Simulation summary

| Formula | Symmetry | Theory | Result |
|---|---|---|---|
| triclinic C28H28O2P2 | P-1 | r²SCAN+rVV10 | electron effective mass for density of states calculations 7.7 m0; effective density of states for electrons at room temperature 5.4e+20 per cm³; energy offset of the second conduction band from the first 0.04 eV; hole effective mass m_p* 7.7 m0; m*_DOS,h 7.5 m0; N_v at room temperature 5.2e+20 per cm³ |
| orthorhombic CeVSb3 | Pbcm | r²SCAN+rVV10 | occupation n_5d per Ce atom 2.3; occupied Ce 5d band center relative to the Fermi level -2.83 eV; occupation n_4f per Ce atom 1.2; occupied Ce 4f band center relative to the Fermi level -0.49 eV; occupation n_3d per V atom 4.0; occupied V 3d band center relative to the Fermi level -1.49 eV |
| monoclinic C21H17NO | Pc | r²SCAN+rVV10 | average Bader charge of C 0.07 e; average Bader charge of H 0.06 e; average Bader charge of O -1.23 e; average Bader charge of N -1.24 e |
| tetragonal SrTiPd2 | P4/mmm | r²SCAN | real part of the relative permittivity at 633 nm -7.4; ε_2 at 633 nm 15 |
| tetragonal ScRu2Si2 | I4/mmm | r²SCAN | occupation n_3d per Sc atom 1.6; occupied Sc 3d band center relative to the Fermi level -2.10 eV; occupation n_4d per Ru atom 7.6; occupied Ru 4d band center relative to the Fermi level -2.54 eV; occupation n_3p per Si atom 2.8; occupied Si 3p band center relative to the Fermi level -3.71 eV |
| monoclinic Sr2Ru2BP2 | C2/m | r²SCAN | formation energy from the elements -0.88 eV/atom |
| monoclinic Cs2TaCl4F2 | C2/m | r²SCAN+rVV10 | occupation n_5p per Cs atom 6.0; band center ε_5p − E_VBM of occupied Cs states -8.81 eV; occupation n_5d per Ta atom 2.8; band center ε_5d − E_VBM of occupied Ta states -4.71 eV; occupation n_3p per Cl atom 5.5; band center ε_3p − E_VBM of occupied Cl states -4.24 eV |
| monoclinic Cu6Zn2Ga | C2/m | r²SCAN | absolute value of the nuclear quadrupole coupling constant of gallium 6.66 MHz; position of the highest-frequency peak in the gallium NQR spectrum 3.43 MHz |
| BaMnS3 | P63/mmc | r²SCAN | first-order pressure coefficient of the electronic gap -33.7 meV/GPa; theoretical V(dE_g/dV) 1.64 eV; theoretical logarithmic volume derivative of the minimum direct bandgap 1.64 eV; logarithmic volume derivative of the magnetic moment 0.37; B 48.5 GPa |
| orthorhombic TiNiCu | Pnma | r²SCAN | Im ε_inter at ħω = 3 eV 25; Im ε_inter at ħω = 5 eV 9.4 |
| monoclinic Ca2Rh2Zn3 | C2/m | r²SCAN | 46 component of the elastic stiffness tensor in Voigt notation -1.6 GPa |
| KP3O8 | P-3 | r²SCAN | average QTAIM atomic volume of K 21.0 Å³; average QTAIM atomic volume of P 2.6 Å³; average QTAIM atomic volume of O 14.5 Å³ |